Simulation summary

vacuum-separated Hf$_{0.5}$Zr$_{0.5}$O$_{2}$ (001) slab containing 6 cation planes and constructed from the non-centrosymmetric orthorhombic structure (space group Pca2_1), alternating hafnium and zirconium planes, polar direction c, 1 by 2 cell of area 53 Å² in which the positive face gains 3 OH⁻ and the negative face gains 3 H⁺ / r2SCAN+rVV10 (remark: not checked against measurements) / mean distance from OH to its 2 neighboring cations at the surface with negative polarization charge: 2.21 angstrom / average QTAIM charge of OH with 2 cation neighbors at the surface with negative polarization charge: -0.68 e